Simulation summary

r²SCAN run on amorphous InGaZnO4 (cooled at 270 K/ps), In atom (neighbours O at 2.16, 2.20, 2.21, 2.28 and 2.47 Å; H at 1.73 Å; nearest metal Zn at 2.81 Å; 1.73 Å from the defect) at an O vacancy holding two H (charge 0; as two H on metals; the missing O was bonded to 1 In, 1 Ga and 2 Zn; nearest metals Ga at 1.9 Å, Zn at 2.1 Å, Zn at 3.1 Å, In at 3.3 Å and In at 3.4 Å) (remark: not checked against measurements; a learned potential made the glass; includes a lasting rearrangement of the glass; with the core hole its sign may differ) finished: In 1s binding energy shift in the initial-state approximation, relative to the In mean in the pristine film = 0.04 eV, initial-state In 1s core-level binding energy shift relative to the same atom in the defect-free structure = -0.17 eV